First-principles data

Within DFT (PBEsol), Ni_Ga in α-Ga₂O₃ in R3̄c (charge -1, 2 unpaired electrons) is found to have an on-site IFC of Ni (softest axis) of 12.2 eV/Å², a Ni self-force constant in the principal direction of intermediate stiffness of 14.6 eV/Å² and a maximum principal value of the onsite force-constant tensor Φii of the nickel atom of 14.6 eV/Å².